First-principles data

| Formula | Case | Theory | Remark | Intercalation voltage for one added Ca atom [V] | Lattice volume expansion due to a single calcium interstitial [Å^3] |
|---|---|---|---|---|---|
| orthorhombic perovskite lanthanum indium oxide | Ca in an interstitial position ($\mathrm{Ca_{i}}$) | r2SCAN | with one In atom pushed out of its site | -1.38 | 33.3 |